Ag2Zn5Al (Pbam), +2% biaxial strain in the (010) plane
functional: SevenNet-l3i5 (machine-learned potential)
energy relative to the unstrained cell: 1.760 meV/atom
mean in-plane stress, positive in tension: 0.990 GPa